Within LDA, monoclinic ordered In$_2$S$_{2.5}$Se$_{0.5}$ (C2, monoclinic) (+1% axial strain in the [100] direction) is found to have a min. optical phonon freq. at Γ (imag. as negative) of 59.16 1/cm.

Within MACE-MPA-0 (machine-learned potential), ZnSiO3 (R32) is found to have a min. optical phonon freq. at Γ (imag. as negative) of 72.83 1/cm.

NiSi (Pmmn) (+2.4% biaxial strain in the (100) plane, other dimensions held) was studied in PBEsol, where its min. optical phonon freq. at Γ (imag. as negative) equals 162.6 1/cm.

rhombohedral ordered Si$_{0.5}$Ge$_{0.5}$ (R-3m, rhombohedral) (under biaxial strain of +1% in the (0001) plane) was studied in PBE, where its min. optical phonon freq. at Γ (imag. as negative) equals 76.10 1/cm.

Sn3N4 (P31c) was studied in r2SCAN, where its min. optical phonon freq. at Γ (imag. as negative) equals 68.40 1/cm.

Within RPBE, 4H-carborundum (P6$_3$mc, hexagonal) is found to have a min. optical phonon freq. at Γ (imag. as negative) of 194.2 1/cm.

Within PET-OMAD-S (machine-learned potential), Ca3SrS (Pm-3m) is found to have a min. optical phonon freq. at Γ (imag. as negative) of 87.75 1/cm.

CuPt-type In$_{0.5}$Ga$_{0.5}$P was studied in GFN1-xTB (tight binding), where its min. optical phonon freq. at Γ (imag. as negative) equals 53.86 1/cm.

trigonal ordered CuGa$_{0.5}$Al$_{0.5}$O$_2$ (P-3m1, trigonal) was studied in PBEsol, where its min. optical phonon freq. at Γ (imag. as negative) equals 60.93 1/cm and its ⟨ε$_∞$⟩ equals 5.787.

Within PBEsol, trigonal Cd$_5$ZnS$_3$Se$_3$ (P3m1, trigonal) is found to have a min. optical phonon freq. at Γ (imag. as negative) of 23.39 1/cm.

rhombohedral ordered Ga$_{0.5}$In$_{0.5}$N (R-3m, rhombohedral) was studied in MACE-MPA-0 (machine-learned potential), where its min. optical phonon freq. at Γ (imag. as negative) equals 101.4 1/cm.

Within PBEsol, tetragonal ordered Mg$_{0.25}$Zn$_{0.75}$O (P-4m2, tetragonal) (+4.5% strain along [110], no Poisson relaxation) is found to have a min. optical phonon freq. at Γ (imag. as negative) of 104.4 1/cm.

Within PBEsol, trigonal ordered Hg$_{0.5}$Zn$_{0.5}$S$_{0.5}$Se$_{0.5}$ (P3m1, trigonal) is found to have a min. optical phonon freq. at Γ (imag. as negative) of 34.14 1/cm.

monoclinic Ag$_2$GeS$_3$ (Cc, monoclinic) was studied in SevenNet-0 (machine-learned potential), where its min. optical phonon freq. at Γ (imag. as negative) equals 28.30 1/cm.

Within PET-OMat-S (machine-learned potential), tetragonal SrHg$_2$As$_2$ (I4/mmm, tetragonal) is found to have a min. optical phonon freq. at Γ (imag. as negative) of 25.71 1/cm.

tetragonal Co$_2$ZrSi$_2$ (I4/mmm, tetragonal) (-2.25% axial strain in the [110] direction) was studied in SevenNet-0 (machine-learned potential), where its min. optical phonon freq. at Γ (imag. as negative) equals 130.2 1/cm.

Within MACE-MPA-0 (machine-learned potential), hexagonal Mn$_2$CoPdGe$_2$ (P-6m2, hexagonal) is found to have a min. optical phonon freq. at Γ (imag. as negative) of -43.57 1/cm.

orthorhombic ordered Ba$_{0.5}$Sr$_{0.5}$ZrO$_3$ (Amm2, orthorhombic) was studied in SevenNet-0 (machine-learned potential), where its min. optical phonon freq. at Γ (imag. as negative) equals -32.42 1/cm.

Within PET-OMat-S (machine-learned potential), orthorhombic Ag$_3$Zn$_3$Ge$_2$ (Pmm2, orthorhombic) is found to have a min. optical phonon freq. at Γ (imag. as negative) of 48.07 1/cm.

Within PBEsol, tetragonal GeBiSbS$_4$ (I-4m2, tetragonal) is found to have a min. optical phonon freq. at Γ (imag. as negative) of -118.7 1/cm.

rhombohedral Cu$_3$NbSe$_3$S (R3m, rhombohedral) was studied in PET-OMat-S (machine-learned potential), where its min. optical phonon freq. at Γ (imag. as negative) equals 74.65 1/cm.

Within PBEsol, tetragonal KNa$_2$AgO$_2$ (I4mm, tetragonal) is found to have a min. optical phonon freq. at Γ (imag. as negative) of 83.96 1/cm, a ⟨ε$_∞$⟩ of 3.481, a static refractive index n(0) averaged over directions of 1.866 and a n$_e$ − n$_o$ of 0.104.

hexagonal TiCrN$_2$ (P-6m2, hexagonal) was studied in SevenNet-l3i5 (machine-learned potential), where its min. optical phonon freq. at Γ (imag. as negative) equals 69.77 1/cm.

Within EAM (force field), rhombohedral AgCu$_3$Al (R3m, rhombohedral) is found to have a min. optical phonon freq. at Γ (imag. as negative) of 49.93 1/cm.